DFT results

With DFT (r2SCAN), we obtain for B trapped at a vacancy of Si in CoSi2 (Fm-3m) (remark: not checked against measurements; the lowest interstitial has a host atom off its site, which may take a high barrier to reach; in the undisturbed crystal it would dissolve less, bind to vacancies much more strongly and perhaps move faster) a log10 of the vacancies per host atom needed to trap half of the B (100 °C) of -17.8, a log10 of the vacancies per host atom needed to trap half of the B (400 °C) of -10.0 and a log10 of the vacancies per host atom needed to trap half of the B (800 °C) of -6.3.
With PBEsol on rescaled r2SCAN geometries, we obtain for B trapped at a vacancy of Ni in Ni2Al3 (P-3m1) (remark: not checked against measurements; the lowest interstitial has a host atom off its site, which may take a high barrier to reach; in the undisturbed crystal it would dissolve less, bind to vacancies more strongly and perhaps move faster) a log10 of the vacancies per host atom needed to trap half of the B (100 °C) of -15.9, a log10 of the vacancies per host atom needed to trap half of the B (400 °C) of -8.7 and a log10 of the vacancies per host atom needed to trap half of the B (800 °C) of -5.3.
With PBEsol on rescaled r2SCAN geometries, we obtain for B trapped at a vacancy of Mo in Mo3Si (Pm-3n) (remark: not checked against measurements) a log10 of the vacancies per host atom needed to trap half of the B (100 °C) of -48.1, a log10 of the vacancies per host atom needed to trap half of the B (400 °C) of -26.9 and a log10 of the vacancies per host atom needed to trap half of the B (800 °C) of -17.0.
With RPBE on rescaled r2SCAN geometries, we obtain for the bound B–vacancy pair, with the vacancy on the C site, in Ta2C (P-3m1) (remark: not checked against measurements) a log10 of the vacancies per host atom needed to trap half of the B (100 °C) of -37.9, a log10 of the vacancies per host atom needed to trap half of the B (400 °C) of -21.1 and a log10 of the vacancies per host atom needed to trap half of the B (800 °C) of -13.2.
Calculations on B at a vacancy trap site in Ta (P4_2/mnm) (the lowest of the inequivalent Ta sites) with r2SCAN+rVV10 on rescaled r2SCAN geometries (remark: not checked against measurements) yield a log10 of the vacancies per host atom needed to trap half of the B (100 °C) of -27.5, a log10 of the vacancies per host atom needed to trap half of the B (400 °C) of -15.9 and a log10 of the vacancies per host atom needed to trap half of the B (800 °C) of -10.6.